Q: What does B3LYP-D4/C-PCM with 12 explicit outer waters give for the [Ni(C3H4N2)2(H2O)4]2+ cation in aqueous media (octahedral, triplet, ligand bound by 2 ring N, protonated at ring N ×2; ligand, in any protonation state: imidazole)?
A: The average Ni–N(ring) bond length is 2.058 Å, the d_avg(Ni–OH₂) is 2.132 Å, the total number of HBs donated to the outer solvating waters is 9 and the number of H-bonds accepted from outer-shell waters is 1.

Q: What does B3LYP-D4/C-PCM with 12 explicit outer waters give for [Ni(C7H3NO4)(H2O)3] (solvent: water) (octahedral, triplet, ligand bound by 2 carboxyl O and 1 ring N; ligand, in any protonation state: dipicolinate)?
A: The average Ni–N(ring) bond length is 1.994 Å, the mean nickel–carboxyl oxygen bond length is 2.130 Å, the d_avg(Ni–OH₂) is 2.093 Å, the total number of HBs donated to the outer solvating waters is 6 and the number of H-bonds accepted from outer-shell waters is 5.